DFT results

Formula & Symmetry & Method & Incompressibility [GPa] \\
\hline
orthorhombic Nb₆Mo₅Mn & Immm & SevenNet-l3i5 (machine-learned potential) & 204 \\
rhombohedral NbAu₂Ag & R3m & DFT-PBEsol & 159 \\